{"formula": "YGaN2", "sg": "R-3m", "xc": "GGA-PBEsol", "static dielectric constant": 51.1}
{"formula": "lithium metathioborate", "sg": "P3m1", "case": "uniaxial strain ε = -1% along [0001]", "xc": "LDA", "static dielectric constant": 11.8}